Ag₂NiAu₉ in C2/m was studied in DFT-HSE06, where its computed energy gap equals 0.00 eV.
Within TM, AgPtCuAl5 in P4mm (-0.75% uniaxial strain along [001]) is found to have a computed energy gap of 0.00 eV.
HfMnCoRh in F-43m (+1% uniaxial strain along [001], other dimensions held) was studied in DFT-r2SCAN, where its computed energy gap equals 0.00 eV.
Within HSE12s, In₈Al₂P₈BiSb in Pm is found to have a computed energy gap of 0.57 eV.